Simulation summary

When InLu2Ni2 (No. 65) (a < b setting) is calculated with LAK (remark: not checked against measurements), the Fermi surface area (both spin channels included) is 23.3 Å⁻², the average Fermi velocity is 6.23 ×10⁵ m/s and the density of states at the Fermi level is 0.478 states/(eV atom).

When Cu2Lu (No. 74) is calculated with RPBE (remark: not checked against measurements), the Fermi surface area (both spin channels included) is 25.0 Å⁻², the average Fermi velocity is 5.99 ×10⁵ m/s and the density of states at the Fermi level is 0.528 states/(eV atom).